Calculated properties

rev-vdW-DF2 run on the reaction Si2H6* → 2 SiH3* on Mo(110) precovered with 2.9 (CH3)3CN per nm², 1.75 nm² cell (remark: this method missed its lab check on clean surfaces' barriers; it may split as it lands; the path may rise further; only an estimate, as no saddle converged) finished: activation barrier from the adsorbed reactant = 0.28 eV
RPBE//rev-vdW-DF2 run on Ru–C2H5 bond cleavage in adsorbed Ru(C2H5), giving Ru* + C2H5*, on Ru(10-15) finished: activation barrier from the adsorbed reactant = 0.41 eV